HSE gives Bi2ZnSrK2 (space group No. 119) a calculated energy band gap of 0.24 eV.
HSE gives BiYCI2 (space group No. 156) a calculated energy band gap of 1.94 eV.
HSE predicts that KSeS (space group No. 122) has a calculated energy band gap of 2.17 eV.
HSE predicts that PbS2C2N2 (space group No. 15) has a calculated energy band gap of 3.41 eV.
HSE06+D3 gives KLi2CO3F (space group No. 182) a calculated energy band gap of 6.48 eV.
r2SCAN+rVV10 predicts that Li3NaI4 (space group No. 31) has a calculated energy band gap of 4.57 eV.
HSE gives RbBrCl4 (space group C2/m) a calculated energy band gap of 3.56 eV.
r²SCAN predicts that La2Ni12P5 (space group P21/m) has a calculated energy band gap of 0.00 eV.